Si (elemental silicon), interstitial Fe, spin magnetic moments of 3 and 2 μB in charge states +1 and 0, respectively by r2SCAN meta-GGA (remark: this level is far from its measurements; from an extrapolated curve; such barriers missed their lab check, and real ones can be far lower) -> ΔEb for electron capture, q = +1 (classical, from potential energy curves along the configuration coordinate) 1.20 eV, classical hole-capture energy barrier from the crossing of the configuration-coordinate curves, initial charge 0 0.01 eV
bare InP(110) surface, etch step *InF + F2(g) → *InF-F + F (on 1 P) (F2 splitting its F-F bond; once the site has reacted with 1 F2), 1.47 nm² supercell by r2SCAN+rVV10 (remark: not checked against measurements; a barrierless path may exist; a higher saddle may lie on the way; a lower path may exist; the saddle covers only a later part of the step) -> activation barrier from the start of the path 0.11 eV, apparent activation barrier relative to the separated reactants -5.90 eV
aqueous conversion of [Hg(NH3)3(H2O)2]²⁺ (trigonal bipyramidal, singlet) to [Hg(NH3)3]²⁺ (T-shaped, singlet), reaction balanced with liquid water by r2SCAN-D4/SMD//B3LYP-D4 with no outer waters (remark: not checked against measurements) -> standard-state Gibbs free energy change (25 °C) -4.4 kJ/mol
clean AlN(10-10) surface with an adsorbed Sn_4 cluster, lowest-lying isomer found, unreacted with the support by HSE06+D3(BJ)//r2SCAN+rVV10 (remark: the same calculation in r2SCAN+rVV10 missed its lab check; the program warned about an electronic state) -> −E_form per atom of the adsorbed cluster, relative to isolated adatoms (positive = stable) 0.66 eV, binding energy per atom relative to free atoms (positive = bound) 3.58 eV, E_2 + E_2 − EN (adsorbed clusters, N the total number of atoms) 1.35 eV
Hf-doped 180° (010) domain wall (Hf on the Zr site) in the polar orthorhombic Pca2_1 phase of ZrO2, defect of charge 0 at (0, 0, 0) in paraelectric parent coordinates, one per 54 Å² of wall, tetragonal pattern unreversed, polar layers unshifted by r2SCAN+rVV10 (remark: not checked against measurements) -> defect–domain-wall binding energy (positive = attractive) 0.003 eV, magnitude of ΔE between the domains on either side of the wall 0.000 eV
amorphous SiO2 with a surface OH density of 4.1 nm⁻², surface Si atom (bonded to 3 O, and to O of the adsorbate; 3.4 Å below the adsorbate-free surface's top heavy atom) beside adsorbed atomic O, surface concentration Γ = 0.69 nm⁻² by PBEsol ΔSCF on r2SCAN+rVV10 geometries (remark: its lab check passed, but had no case like this; one small patch, and a learned potential made the glass; the surface is metastable, as it has a lower form; a bond of the surface opens) -> Si 2p3/2 XPS binding energy referred to the vacuum level of the surface before adsorption and calibrated to a single measured peak 108.71 eV, Si 2p3/2 CLS relative to the substrate component 0.12 eV
InGaZnO4 (amorphous, low density, 4.75 g/cm³), Zn atom (bonded to 4 O at 1.93 to 2.01 Å), pristine structure from quench run 4 by LAK on r2SCAN geometries (remark: such values missed their lab check; a learned potential made the glass) -> ⁶⁷Zn quadrupolar coupling constant C_Q 12.2 MHz
bare MgO(100) surface, surface O atom (bonded to 4 Mg, and to Al of the adsorbate; 0.4 Å above the adsorbate-free surface's top heavy atom) beside intact adsorbed AlCl3, surface concentration Γ = 0.71 nm⁻² by PBEsol ΔSCF on r2SCAN+rVV10 geometries (remark: its lab check passed, but had no case like this) -> O 1s XPS binding energy referred to the vacuum level of the surface before adsorption and calibrated to a single measured peak 535.31 eV, O 1s CLS relative to the substrate component 1.27 eV